{"compound": "La2VWN4", "space_group": "Pmmm", "system": "3 + 3 superlattice", "method": "r²SCAN", "near-Fermi-level density of states (DOS, window half-width ≈ 0.4 eV) [states/eV per atom]": 0.349}
{"compound": "MgCoPtIn", "space_group": "P4/mmm, No. 123", "system": "2:2 superlattice", "method": "WC", "near-Fermi-level density of states (DOS, window half-width ≈ 0.4 eV) [states/eV per atom]": 0.732}
{"compound": "YLu", "space_group": "P-3m1", "system": "4 + 4 superlattice", "method": "r²SCAN", "near-Fermi-level density of states (DOS, window half-width ≈ 0.4 eV) [states/eV per atom]": 1.558}
{"compound": "FePtMn2Ni4", "space_group": "Amm2", "method": "TM", "near-Fermi-level density of states (DOS, window half-width ≈ 0.4 eV) [states/eV per atom]": 0.870, "degree of spin polarisation around EF [%]": -23.38, "maximum atom-resolved spin moment [μ_B]": 3.413}
{"compound": "HfMn2AsP", "space_group": "Pmmn, No. 59", "system": "2:2 superlattice", "method": "OFR2", "near-Fermi-level density of states (DOS, window half-width ≈ 0.4 eV) [states/eV per atom]": 0.788}
{"compound": "SrNiRuSiGe", "space_group": "Imm2, No. 44", "system": "1:1 superlattice", "method": "TM", "near-Fermi-level density of states (DOS, window half-width ≈ 0.4 eV) [states/eV per atom]": 0.428}
{"compound": "YbPt2As2", "space_group": "Fmmm, No. 69", "method": "r²SCAN", "remark": "doubtful: the average over energy may be far from the value at the Fermi level itself, and can even change the other way", "near-Fermi-level density of states (DOS, window half-width ≈ 0.4 eV) [states/eV per atom]": 2.001}
{"compound": "Lu3InC", "space_group": "Pm-3m", "method": "GGA-PBEsol", "remark": "doubtful: the average over energy may be far from the value at the Fermi level itself, and can even change the other way", "near-Fermi-level density of states (DOS, window half-width ≈ 0.4 eV) [states/eV per atom]": 0.286}
{"compound": "AgCu3Au3In", "space_group": "P-6m2, No. 187", "system": "1:1 superlattice", "method": "DFT-LDA", "remark": "doubtful: the k-mesh, or the interpolation on it, may be too coarse", "near-Fermi-level density of states (DOS, window half-width ≈ 0.4 eV) [states/eV per atom]": 0.269}
{"compound": "YCoBi2", "space_group": "P4/nmm, No. 129", "method": "GGA-PBEsol", "near-Fermi-level density of states (DOS, window half-width ≈ 0.4 eV) [states/eV per atom]": 0.620, "degree of spin polarisation around EF [%]": -9.86, "maximum atom-resolved spin moment [μ_B]": 0.904}
{"compound": "half-Heusler TmPtSb", "method": "PBEsol+U", "remark": "doubtful: the run may have ended in a false, metastable or unconverged electronic or spin state", "near-Fermi-level density of states (DOS, window half-width ≈ 0.4 eV) [states/eV per atom]": 1.711, "degree of spin polarisation around EF [%]": -81.11, "maximum atom-resolved spin moment [μ_B]": 1.648}
{"compound": "Ti3Te", "space_group": "Cmcm, No. 63", "method": "DFT-LDA", "near-Fermi-level density of states (DOS, window half-width ≈ 0.4 eV) [states/eV per atom]": 1.063}
{"compound": "Zr4RuRh3", "space_group": "Amm2", "method": "r2SCAN+D3(BJ)", "near-Fermi-level density of states (DOS, window half-width ≈ 0.4 eV) [states/eV per atom]": 0.452}
{"compound": "Ti3Ag3Pt2", "space_group": "R-3m", "system": "2 + 2 superlattice", "method": "vdW-DF-cx", "remark": "doubtful", "near-Fermi-level density of states (DOS, window half-width ≈ 0.4 eV) [states/eV per atom]": 0.999}
{"compound": "VMoNi4", "space_group": "Pmmn, No. 59", "system": "2:2 superlattice", "method": "GGA-PBEsol", "near-Fermi-level density of states (DOS, window half-width ≈ 0.4 eV) [states/eV per atom]": 0.774, "G_Hill [GPa]": 105.3, "VRH Young's modulus [GPa]": 277.0, "ν_VRH": 0.315, "longitudinal wave speed cL in a polycrystal [km/s]": 6.496, "transverse elastic wave velocity in the polycrystal [km/s]": 3.377}
{"compound": "TaTiRu2", "space_group": "Pmma, No. 51", "system": "1:1 superlattice", "method": "vdW-DF3-opt2", "near-Fermi-level density of states (DOS, window half-width ≈ 0.4 eV) [states/eV per atom]": 0.741}
{"compound": "W3Ge", "space_group": "Pm-3n", "method": "DFT-LDA", "near-Fermi-level density of states (DOS, window half-width ≈ 0.4 eV) [states/eV per atom]": 0.478}
{"compound": "RuPtCoNi2Al3", "space_group": "R3m, No. 160", "system": "2:2 superlattice", "method": "HSE", "near-Fermi-level density of states (DOS, window half-width ≈ 0.4 eV) [states/eV per atom]": 0.286, "degree of spin polarisation around EF [%]": -14.01, "maximum atom-resolved spin moment [μ_B]": 2.288}
{"compound": "Ba3PtPd4Au4", "space_group": "P2, No. 3", "system": "2:2 superlattice", "method": "r2SCAN+SOC", "near-Fermi-level density of states (DOS, window half-width ≈ 0.4 eV) [states/eV per atom]": 0.303}
{"compound": "HfNb2", "space_group": "Cmcm", "method": "r²SCAN", "near-Fermi-level density of states (DOS, window half-width ≈ 0.4 eV) [states/eV per atom]": 1.277}
{"compound": "BaAuGa", "space_group": "Pnma, No. 62", "method": "r2SCAN+SOC", "near-Fermi-level density of states (DOS, window half-width ≈ 0.4 eV) [states/eV per atom]": 0.475}
{"compound": "Ga2B2N3Sb", "space_group": "R3m, No. 160", "method": "optB88-vdW", "near-Fermi-level density of states (DOS, window half-width ≈ 0.4 eV) [states/eV per atom]": 0.102}
{"compound": "FeNiAu2", "space_group": "P4mm, No. 99", "method": "GGA-PBEsol", "near-Fermi-level density of states (DOS, window half-width ≈ 0.4 eV) [states/eV per atom]": 0.793, "degree of spin polarisation around EF [%]": -57.92, "maximum atom-resolved spin moment [μ_B]": 2.767}
{"compound": "TaCo2", "space_group": "Fd-3m, No. 227", "method": "HISS", "near-Fermi-level density of states (DOS, window half-width ≈ 0.4 eV) [states/eV per atom]": 0.635, "degree of spin polarisation around EF [%]": 4.57, "maximum atom-resolved spin moment [μ_B]": 1.783}